missing N atom near the interface of an Al₂SiO₅ film on GaN(0001), 0.8 Å into the GaN from interface 2, the N face, (000-1), of GaN against Al2SiO5, at a site bonded to 3 Ga + 1 Si | HISS (remark: one site in one model; shallow levels aren't counted; includes a wider rearrangement of the stack) | equilibrium trap charge state with the Fermi level at Ev of GaN: 3 e | lowest-energy charge state with the Fermi level at the GaN CBM: 0.00 e
cleavage of the Nb–O bond by aqueous HF₂⁻ in the NbO(OH)₂-ONbO(OH)₂ cluster model of Nb₂O₅, 3 further explicit waters, etchant at 1 mol/L, a path on which the metal first binds the new group | ωB97M-V/SMD//B3LYP-D4 (remark: this method missed its lab check; includes the metal's uptake of water; the metal may hold too few waters; forms with a further bridge, which can be much lower, were left out) | Gibbs energy change ΔG for forming the prereaction complex from the separated reactants at 25 °C: -27.4 kJ/mol | relative free energy of TS2 at 25 °C (Nb-F bond formation, separated reactants taken as zero): -48.6 kJ/mol | G_rel of intermediate 2 after coordination of a new non-water ligand to the metal and before bond cleavage (25 °C, reference: separated reactants): -106.3 kJ/mol | relative free energy of the product complex (PC) at 25 °C, with the sum of the isolated reactants set to zero: -84.4 kJ/mol
wurtzite AlN, hydrogen–zirconium complex (Hᵢ–Zr(Al)), charge 0, Cs symmetry, local vibrational mode: the 3rd highest of 3 | r2SCAN | deuterium isotopic shift Δν in the harmonic approximation (D substituted for the defect H): -337.4 cm-1 | ν(H)/ν(D) (harmonic, H → D at the defect): 1.357
amorphous In-Ga-Zn oxide (In:Ga:Zn = 1:4:1), O atom (bonded to 3 Ga and 1 Zn; 2.72 Å from the defect) at interstitial H (charge -1; as a hydroxyl; nearest metals Ga at 2.4 Å, Ga at 2.5 Å, In at 2.5 Å, Ga at 3.3 Å and Ga at 3.5 Å) | HSE06 on r²SCAN geometries (remark: such values missed their lab check; a learned potential made the glass; the structure isn't a minimum in HSE06; metals trap two of the electrons, and in HSE06 such forms are almost never as stable as charge +1; includes a lasting rearrangement of the glass) | ¹⁷O quadrupolar coupling constant C_Q: -1.79 MHz